DFT results

TaNbVN3 (#174), -1.5% biaxial strain in the (0001) plane | PBE | V/N: 10.6 A^3/atom
Sr3Hf2NbO9 (#123) | SevenNet-0 (machine-learned potential) | bulk modulus B: 164 GPa